DFT results

C12H10N4 [P21/c] was studied in r2SCAN+rVV10, where its computed minimum direct energy gap equals 2.39 eV.

Ag₂As₂O₇ [C2/m, monoclinic] was studied in hybrid DFT (HSE06), where its computed minimum direct energy gap equals 2.16 eV.

CaPS4 [P-1] was studied in hybrid DFT (HSE06), where its computed minimum direct energy gap equals 3.52 eV and its computed band gap including spin-orbit coupling equals 3.44 eV.

RbTl₂CdCl₅ [Immm, orthorhombic] was studied in hybrid DFT (HSE06), where its computed minimum direct energy gap equals 4.17 eV, its computed band gap including spin-orbit coupling equals 3.92 eV and its computed direct gap Eg,dir with spin-orbit coupling included equals 4.04 eV.

Within hybrid DFT (HSE06), rubidium hexafluoroarsenate(V) [R-3, rhombohedral] is found to have a computed minimum direct energy gap of 8.25 eV and a computed band gap including spin-orbit coupling of 8.25 eV.

Within hybrid DFT (HSE06), Cs3PuF7 [Cm] is found to have a computed minimum direct energy gap of 4.10 eV.

Na3Mn2TaS6 [C2/m] was studied in hybrid DFT (HSE06), where its computed minimum direct energy gap equals 1.59 eV and its computed band gap including spin-orbit coupling equals 1.52 eV.

Within r2SCAN+rVV10, C₁₀H₁₂N₂O₆S₂ [P2₁/c, monoclinic] is found to have a computed minimum direct energy gap of 2.95 eV.

beryllium telluride [P4₂/mnm, tetragonal] was studied in hybrid DFT (HSE06), where its computed minimum direct energy gap equals 2.94 eV, its computed band gap including spin-orbit coupling equals 2.36 eV and its computed direct gap Eg,dir with spin-orbit coupling included equals 2.62 eV. Experiment gives BeTe (F-43m) a band gap of 2.8 eV (indirect). Experiment gives BeTe (zinc blende, F-43m) a smallest direct gap of 4.1 eV (300 K, optical reflection).

RbEuSb [P4/nmm, tetragonal] was studied in hybrid DFT (HSE06), where its computed minimum direct energy gap equals 1.60 eV.

Within hybrid DFT (HSE06), CaYbBr₄ [Cmmm, orthorhombic] is found to have a computed minimum direct energy gap of 3.35 eV, a computed band gap including spin-orbit coupling of 2.71 eV and a computed direct gap Eg,dir with spin-orbit coupling included of 2.71 eV.

Within r2SCAN+U, PuHfO₃ [Pnma, orthorhombic] is found to have a computed minimum direct energy gap of 0.45 eV and a computed band gap including spin-orbit coupling of 0.26 eV.